Calculations on an O atom (bonded to 3 In and 1 Zn; 2.68 Å from the defect) at an O vacancy with one H 3.7 Å away (charge +1; as H on metal; the missing O was bonded to 3 In and 1 Zn; the metals nearest to the vacant site are Zn at 1.6 Å, In at 2.1 Å, In at 2.6 Å, Zn at 3.0 Å and In at 3.0 Å) in a-InGaZnO (In:Ga:Zn = 5:1:3) with HSE06 on r2SCAN geometries (remark: such values missed their lab check; a learned potential made the glass) yield a ¹⁷O quadrupole coupling C_Q (eQV_zz/h) of 1.82 MHz.
Calculations on an O atom (bonded to 3 In; 3.11 Å from the defect) at an O vacancy holding one H (charge +1; as H on metal; the missing O was bonded to 3 In and 1 Zn; nearest metals In at 2.1 Å, In at 2.2 Å, In at 2.5 Å, Zn at 2.7 Å and In at 3.6 Å) in amorphous In-Zn oxide (In:Zn = 2:1) with DFT-r2SCAN (remark: such values missed their lab check; a learned potential made the glass; includes a lasting rearrangement of the glass) yield a ¹⁷O quadrupole coupling C_Q (eQV_zz/h) of 4.12 MHz and an EFG asymmetry parameter η of 0.41.
Calculations on an O atom (bonded to 1 In and 2 Ga; 3.17 Å from the defect) at an O vacancy (charge +2; the missing O was bonded to 2 Ga; nearest metals Ga at 2.2 Å, Ga at 2.7 Å, Ga at 2.9 Å, In at 3.4 Å and In at 3.5 Å) in a-In-Ga-O (cation ratio In:Ga = 1:2) with LAK on r2SCAN geometries (remark: such values missed their lab check; a learned potential made the glass) yield a ¹⁷O quadrupole coupling C_Q (eQV_zz/h) of 4.77 MHz.
Calculations on an O atom (bonded to 4 In at 2.19 to 2.27 Å) in amorphous In2O3 (defect-free, quenched sample 5) with DFT-r2SCAN (remark: such values missed their lab check; a learned potential made the glass) yield a ¹⁷O quadrupole coupling C_Q (eQV_zz/h) of 0.75 MHz and an EFG asymmetry parameter η of 0.84.
With HSE06 on r2SCAN geometries, we obtain for an O atom (bonded to 1 Ga and 2 Zn at 1.84 to 2.01 Å) in a-Ga-Zn-O (cation ratio Ga:Zn = 1:1) (melt-quench model no. 6, without defects) (remark: such values missed their lab check; a learned potential made the glass) a ¹⁷O quadrupole coupling C_Q (eQV_zz/h) of 2.58 MHz.
With HSE06 on r2SCAN geometries, we obtain for an O atom (bonded to 3 Ga; 3.32 Å from the defect) at an O vacancy (charge +2; the missing O was bonded to 3 Ga; nearest metals Ga at 1.7 Å, Ga at 2.0 Å, Ga at 2.8 Å, Ga at 3.3 Å and Ga at 3.3 Å) in amorphous Ga$_{2}$O$_{3}$ (remark: such values missed their lab check; a learned potential made the glass; includes a lasting rearrangement of the glass) a ¹⁷O quadrupole coupling C_Q (eQV_zz/h) of 5.36 MHz.
Calculations on an O atom (bonded to 2 In and 2 Ga; 3.13 Å from the defect) at an O vacancy holding one H (charge +1; as H on metal; the missing O was bonded to 1 In, 1 Ga and 1 Zn; nearest metals Ga at 1.8 Å, In at 2.1 Å, Zn at 2.3 Å, Ga at 3.1 Å and In at 3.7 Å) in a-InGaZnO (In:Ga:Zn = 3:2:1) with HSE06 on r2SCAN geometries (remark: such values missed their lab check; a learned potential made the glass) yield a ¹⁷O quadrupole coupling C_Q (eQV_zz/h) of -3.28 MHz.
Calculations on an O atom (bonded to 1 In and 2 Ga; to 1 In and 1 Ga without the defect; 2.79 Å from the defect) at an O vacancy (charge +2; the missing O was bonded to 4 Ga; nearest metals Ga at 2.2 Å, Ga at 2.3 Å, Ga at 3.1 Å, Ga at 3.1 Å and Ga at 3.1 Å) in a-In-Ga-O (cation ratio In:Ga = 1:5) with LAK on r2SCAN geometries (remark: such values missed their lab check; a learned potential made the glass; includes a lasting rearrangement of the glass) yield a ¹⁷O quadrupole coupling C_Q (eQV_zz/h) of 6.24 MHz.